Calculated properties

With DFT-r2SCAN, we obtain for substitutional B on a threefold-coordinated Si site with three Si neighbors near the HfO2/Si(001) interface (0.7 Å from the bottom HfO2/Si(001) interface (interface 2), on the Si side) (remark: one site in one model; one charge is only metastable; the same calculation in HSE06 missed its lab check) a (-1/-2) charge transition level above the Si VBM of 1.11 eV.

With DFT-r2SCAN, we obtain for a Si vacancy near the interface in a HfO2/SiO2/Si(110) stack (0.6 Å into the Si from interface 4, the lower (110) face of Si against SiO2, at a site bonded to 1 O + 3 Si) (remark: one site in one model; a metastable level in HSE06; includes a wider rearrangement of the stack; not converged with the cell's size; the same calculation in HSE06 missed its lab check) a (+2/+1) charge transition level above the Si VBM of 0.06 eV.

With DFT-HSE06, we obtain for C on Si's site near the interface of SiO2 on Si(001) (model 3) (1.4 Å into the amorphous SiO2 from interface 2, at a site bonded to 4 O) (remark: one site in one model; one charge is only metastable; this method missed its lab check) a (0/-1) charge transition level above the Si VBM of 2.67 eV, a trap level depth Ec − Et for the 0/-1 transition, relative to Ec of silicon of -1.54 eV, a (0/-1) charge transition level above the VBM of amorphous SiO2 of 6.73 eV and an Ec − E(0/-1), amorphous SiO2 of 0.75 eV.

Calculations on P_Si close to the Si4O5N2–Si(001) interface (a-Si4O5N2 side, 1.6 Å from interface 2, local coordination 1 N + 3 O) with TASK (remark: one site in one model; one charge is only metastable; includes a wider rearrangement of the stack; the same calculation in HSE06 missed its lab check) yield a (+1/0) charge transition level above the Si VBM of 1.33 eV, a (+1/-1) charge transition level above the Si VBM of 1.29 eV and a (0/-1) charge transition level above the Si VBM of 1.25 eV.

With TASK, we obtain for an O vacancy near the interface of Hf0.5Zr0.5O2/SiO2 on the Si(001) substrate (4.6 Å into the amorphous Hf0.5Zr0.5O2 from interface 2, the first interface of SiO2 with Hf0.5Zr0.5O2, at a site bonded to 2 Hf + 1 Zr) (remark: one site in one model; a metastable level in HSE06; the glass itself may hold the carrier; not converged with the cell's size; a lower structure may be missing; the same calculation in HSE06 missed its lab check) a (+2/+1) charge transition level above the Si VBM of 0.98 eV.

Calculations on N_Si close to the Si3N4–Si(001) interface (Si side of interface 2, d = 9.0 Å) with DFT-r2SCAN (remark: one site in one model; the same calculation in HSE06 missed its lab check) yield a (0/-1) charge transition level above the Si VBM of 0.63 eV.

With TASK, we obtain for an As-substituted Si dangling-bond site (two Si and one O back-bonds) near the Al2O3/Si(001) interface (0.6 Å from the bottom Al2O3/Si(001) interface (interface 2), on the Si side) (remark: one site in one model; the same calculation in HSE06 missed its lab check) a (-1/-2) charge transition level above the Si VBM of 0.77 eV.